First-principles data

- Ge0.78125Si0.21875/Ge0.53125Si0.46875, (001) orientation, at the in-plane lattice constant of Si0.25Ge0.75: HSE06 with spin–orbit coupling conduction band offset (second layer relative to the first layer) -0.271 eV, valence band offset (first layer relative to the second layer) 0.170 eV, calculated band gap of the first layer 0.938 eV, calculated band gap of the second layer 0.836 eV
- β-Al0.25In0.25Ga1.5O3/β-AlGa0.5In0.5O3, (−201) orientation, at the in-plane lattice constant of β-Ga2O3: a dielectric-dependent hybrid with spin–orbit coupling conduction band offset (second layer relative to the first layer) 0.187 eV, calculated band gap of the first layer 5.051 eV, calculated band gap of the second layer 5.128 eV
- LaSc0.5Al0.5O3/SrTiO3, (001) orientation, at the in-plane lattice constant of LaSc0.5Al0.5O3: a dielectric-dependent hybrid with spin–orbit coupling (remark: this method failed a lab check: barrier for electrons) conduction band offset (second layer relative to the first layer) -2.599 eV
- Ge/ZnSe0.6875S0.3125, (110) orientation, at the in-plane lattice constant of Ge: HSE06 with spin–orbit coupling (remark: this method failed a lab check: barrier for electrons) conduction band offset (second layer relative to the first layer) 0.018 eV